Computed values

a (11-20)-oriented In2Ga2PSb3 surface (R-3m, #166) (film thickness 9.9 Å) was studied in PBEsol, where its calculated bandgap equals 0.00 eV.
Within HSE06, a neutral O_i center in YScAuAg (F-43m, #216) (32-atom supercell) is found to have a density of states within about 0.4 eV of the Fermi energy of 0.522 states/eV per atom.
Within r2SCAN, a neutral V_As center in Sc3As2Te (P6_3/mmc, #194) (48-atom supercell) is found to have a density of states within about 0.4 eV of the Fermi energy of 0.367 states/eV per atom.
A neutral V_Cd center (site 1 of 2) in MgCd2Te3 (P2_1, #4) (24 atoms per supercell, pure elements as reference) was studied in HSE06 (remark: doubtful: it includes the strain energy of another functional's geometry), where its E_form equals 3.54 eV.
a (001)-oriented SrPd5Bi2 surface (Immm, #71) (film thickness 11.5 Å) was studied in HSE06, where its density of states within about 0.2 eV of the Fermi energy equals 0.461 states/eV per atom.
Within r2SCAN, a (110)-oriented Ti3Cu2Ga surface (P4/mmm, #123) (film thickness 3.9 Å) is found to have a workfunction of 3.89 eV.
The (100) surface of MgAg3ZnGa (P21/m) (14.8 Å film) was studied in r2SCAN-L (remark: doubtful), where its density of states within about 0.2 eV of the Fermi energy equals 0.365 states/eV per atom.
A neutral W vacancy (next to 12 Co, 1 Nb and 3 Ta) in TaNbW2Co8 (P3m1) (36-atom cell) was studied in r2SCAN+rVV10, where its density of states within about 0.4 eV of the Fermi energy equals 1.024 states/eV per atom, its DOS spin polarization near EF equals -31.07 %, its total spin magnetic moment of the cell equals 39.27 μB and its maximum spin magnetic moment on a single atom equals 1.708 μB.